We ran PET-OMAD-S+D3(BJ) (machine-learned potential) on B substituting for Ga (site 2 of 2) in GaAl2N3 in P3m1 (1 in 8) and found that its substitution energy E_sub is 0.23 eV.

We ran revPBE on a Zr_Hf center in HfO2 (hafnium oxide) in P4_2/nmc (substituted fraction x = 1/8) (remark: doubtful: it includes the strain energy of another functional's geometry) and found that its substitution energy E_sub is -0.07 eV.

We ran PBEsol on a Cd_Al center (4-fold site) in Al4 Cu1 Ru1 in R-3m (substituted fraction x = 1/16) and found that its substitution energy E_sub is 0.91 eV.

We ran MACE-MPA-0 (machine-learned potential) on I substituting for Se (next to 2 Ta and 1 Zr) in a sheet of HfZrTaSe6 (1 in 18) and found that its substitution energy E_sub is 0.22 eV.

When a Ti_Zr center in Co7 Ge6 Zr4 in Im-3m (substituted fraction x = 1/8) is calculated with PBE, the substitution energy E_sub is 0.52 eV.

When Cu substituting for Cd in CdS in R3m (under -0.75% of biaxial strain in the (111) plane, 1 in 16) is calculated with r2SCAN, the substitution energy E_sub is 1.74 eV.

We ran PET-OMat-S (machine-learned potential) on a Zn_In center (site 2 of 2) in Al1 Ga3 In2 N6 in P3m1 (substituted fraction x = 1/8) and found that its substitution energy E_sub is 0.26 eV.

When Ag substituting for Zn in cubic perovskite KZnF3 in Pm-3m (1 in 8) is calculated with vdW-DF-cx (remark: doubtful: it includes the strain energy of another functional's geometry), the substitution energy E_sub is 4.74 eV.

When a Sn_Sb center in A7 antimony (substituted fraction x = 1/32) is calculated with PET-MAD-S 1.6 (machine-learned potential), the substitution energy E_sub is 0.00 eV.

We ran LDA on a vanadium-for-tantalum substitution in N3 Nb2 Ta1 in P-6m2 (substituted fraction x = 1/4) (remark: doubtful: it includes the strain energy of another functional's geometry) and found that its substitution energy E_sub is 0.27 eV.

When a S_P center in AlP (aluminum phosphide) in Imm2 (+0.8% (110) epitaxial strain, dopant fraction 1/16) is calculated with PBE, the substitution energy E_sub is 0.39 eV.

We ran SevenNet-0 (machine-learned potential) on C substituting for N in HfNbN2 in P-6m2 (1 in 18) and found that its substitution energy E_sub is 1.41 eV.

We ran PBEsol on a S_C center in HfC (hafnium carbide) in I4/mmm (+0.5% (001) epitaxial strain, dopant fraction 1/16) (remark: doubtful) and found that its substitution energy E_sub is -0.92 eV.

We ran PBE+D3(BJ) on an As_S center in ZnS (zinc sulfide) in R3m (-1% (111) epitaxial strain, dopant fraction 1/16) (remark: doubtful: it includes the strain energy of another functional's geometry) and found that its substitution energy E_sub is 2.85 eV.

We ran PET-OMat-S (machine-learned potential) on a B_C center (next to 3 Mo and 3 Ti) in Al2 C2 Mo3 Ti1 in P3m1 (substituted fraction x = 1/8) and found that its substitution energy E_sub is 0.57 eV.

When a Cu_Zn center in B2 MnZn in Pm-3m (substituted fraction x = 1/16) is calculated with PET-OMat-S (machine-learned potential), the substitution energy E_sub is 0.26 eV.

We ran PBEsol on an In_Zn center (site 1 of 2) in Mg1 O2 Zn1 in P3m1 (substituted fraction x = 1/8) and found that its substitution energy E_sub is 1.05 eV.

When a Sb_Ge center in Ge3 N8 Si3 in P-6 (substituted fraction x = 1/6) is calculated with PBE, the substitution energy E_sub is 3.89 eV.

We ran PBE+D3(BJ) on a Br_Te center in ZrTe2 (zirconium ditelluride) in P-3m1 (-0.75% (0001) epitaxial strain, dopant fraction 1/18) and found that its substitution energy E_sub is -0.86 eV.

We ran PBE on Ir substituting for Pt in half-Heusler TiPtGe in F-43m (1 in 8) and found that its substitution energy E_sub is 0.60 eV.

When B substituting for C in LiC6 in Cmmm (1 in 24) is calculated with MACE-MPA-0 (machine-learned potential), the substitution energy E_sub is -0.60 eV.

We ran r2SCAN on N substituting for C in Zr2CS MAX phase in P63/mmc (1 in 8) and found that its substitution energy E_sub is -1.25 eV.

We ran SevenNet-0 (machine-learned potential) on a vanadium-for-titanium substitution in Cl6 K1 Rb1 Ti1 in F-43m (substituted fraction x = 1/4) and found that its substitution energy E_sub is 2.19 eV.

When Si substituting for Al in InAlBi2 in P-4m2 (1 in 8) is calculated with PBEsol, the substitution energy E_sub is 0.74 eV.

When an Au_Cu center (next to 2 Al, 4 Co and 8 Cu) in Al1 Co1 Cu2 in P4mm (substituted fraction x = 1/16) is calculated with r2SCAN (remark: doubtful: it includes the strain energy of another functional's geometry), the substitution energy E_sub is 0.11 eV.

When a Si_Al center (4-fold site) in Al2 C1 Te1 in R3m (substituted fraction x = 1/32) is calculated with PBEsol, the substitution energy E_sub is 0.79 eV.

When a S_Te center in Se2 Te2 Ti1 W1 in P-6m2 (substituted fraction x = 1/8) is calculated with rev-vdW-DF2, the substitution energy E_sub is -1.22 eV.

We ran MACE-MPA-0 (machine-learned potential) on a Se_Br center in rock-salt sodium bromide (substituted fraction x = 1/16) and found that its substitution energy E_sub is 2.43 eV.

When a Hf_Zr center in Ni4 Zn1 Zr1 in F-43m (substituted fraction x = 1/4) is calculated with PBE (remark: doubtful: it includes the strain energy of another functional's geometry), the substitution energy E_sub is 0.02 eV.

We ran PBE on a Zn_Al center in Al2 N5 Sc3 in R-3m (substituted fraction x = 1/8) (remark: doubtful: it includes the strain energy of another functional's geometry) and found that its substitution energy E_sub is 3.95 eV.

We ran PBE on Sn substituting for As (site 1 of 2) in Al3As2Sb in P3m1 (1 in 8) and found that its substitution energy E_sub is 1.88 eV.

When a Sn_Sb center (next to 1 Al and 3 In) in Al3 As3 In2 Sb2 in Cm (substituted fraction x = 1/6) is calculated with SevenNet-0+D3(BJ) (machine-learned potential), the substitution energy E_sub is 0.37 eV.